Calculations on SnZn₃SSe₃ in Pmm2 with r²SCAN (remark: without LO-TO splitting) yield a maximum zone-center phonon frequency (no LO-TO splitting) of 290 cm⁻¹.
Calculations on Mg₂IrAl₃ in R-3m with PBEsol yield a wavenumber of the lowest-lying optical phonon at the Brillouin zone centre (negative if imaginary) of 87.72 cm⁻¹, a phonon-induced electrical resistivity parallel to the basal plane at 300 K of 25.36 μΩ-cm, a c-axis electron-phonon resistivity at 300 K of 19.45 μΩ-cm, a λep of 0.448 and an electron mean free path at 300 K of 8.360 nm.
With r²SCAN, we obtain for CuPbAsO4 in P-1 a largest As–ligand distance in the first coordination shell of 1.711 angstrom.
With PBEsol, we obtain for Ta₂P₃ in P-6m2 a basal-plane resistivity scaling figure of merit (ρ0λ) of 19.37 10⁻¹⁶ Ω m², a Voigt-Reuss-Hill Poisson ratio ν_VRH of 0.274, a longitudinal sound velocity vl (polycrystalline) of 5.480 km/s, a polycrystalline transverse sound velocity of 3.059 km/s and a Debye characteristic temperature from elastic data of 399.1 K.
With TASK, we obtain for HIrS₂ in P3m1 a CBM effective mass of 0.55 m_e.
Calculations on Rb₂CuAuC₄ in Pmmm (at 1.5 GPa) with Hartree-Fock+SOC (remark: without LO-TO splitting) yield a maximum zone-center phonon frequency (no LO-TO splitting) of 2270 cm⁻¹.
Calculations on WFe2ScN in P4/mmm with TM yield a magnetic moment per atom of 0.0 μB per atom.
Calculations on ordered RbBa₀.₅Sr₀.₅Sb in P-4m2 with r²SCAN yield a mass density of 3.724 g/cm^3, an avg. NN distance rNN of 3.580 angstrom, a unit-cell edge length a of 5.864 angstrom, a c-axis lattice parameter of 8.290 angstrom and a mean bond length between the Rb site and its 4 nearest neighbours of 3.591 angstrom.
With PBEsol, we obtain for SnPtO₄ in P2/m (remark: without LO-TO splitting) a maximum zone-center phonon frequency (no LO-TO splitting) of 754 cm⁻¹.
Calculations on 4Hb-TaS₂ in P6₃/mmc (-1% biaxial strain in the (0001) plane) with HSEsol yield a theoretical band-gap energy of 0.0 eV.
Calculations on ordered LaIn₁.₅Ga₀.₅Al₂ in Amm2 with HSE06 yield a theoretical band-gap energy of 0.0 eV.
Calculations on ZrPd₂In in P6₃/mmc with PET-OMAD-S (machine-learned potential) yield a bulk modulus of 141 GPa.